## WMo2O7 (space group Cc)
r2SCAN+rVV10 results
magnetic moment: 0.00 μB/atom

## CuMoO4 (space group Cmcm)
r2SCAN+U results
magnetic moment: 0.00 μB/atom

## Be2As2O7 (space group Cmmm)
DFT (PBEsol) results
magnetic moment: 0.00 μB/atom

## Mg2Hf3Ta2N8H2 (space group R-3m)
DFT (r2SCAN) results
magnetic moment: 0.00 μB/atom

## ScIn5O4 (space group P4/nmm)
DFT (r2SCAN) results
magnetic moment: 0.00 μB/atom

## Hf3O5 (space group P-1)
DFT (r2SCAN) results
magnetic moment: 0.00 μB/atom

## CeReCl7 (space group P4_2/mmc)
hybrid DFT (HSE06) results
magnetic moment: 0.00 μB/atom

## Ag3ScGeO5 (space group P-1)
DFT (r2SCAN) results
magnetic moment: 0.00 μB/atom

## Y8MnFe4Sc2GaO24 (space group Cc)
DFT (r2SCAN) results
magnetic moment: 0.00 μB/atom

## CoCu2GeAs3 (space group C2/m)
r2SCAN+rVV10 results
magnetic moment: 0.00 μB/atom

## BaInAlSi (space group I4_1)
DFT (r2SCAN) results
magnetic moment: 0.00 μB/atom

## FeVO2(OH)2 (space group Pm)
r2SCAN+U results
magnetic moment: 0.38 μB/atom

## Ba6Si2OS (space group R-3)
r2SCAN+rVV10 results
magnetic moment: 0.00 μB/atom

## KBa2Nb2MoO9 (space group P-3m1)
DFT (r2SCAN) results
magnetic moment: 0.00 μB/atom

## Mn3Fe4 (space group I4/mmm)
DFT (r2SCAN) results
remark: the magnetic order is undecided
magnetic moment: 0.54 μB/atom

## WNiCu2 (space group P-3)
DFT (r2SCAN) results
remark: the magnetic order is undecided
magnetic moment: 0.00 μB/atom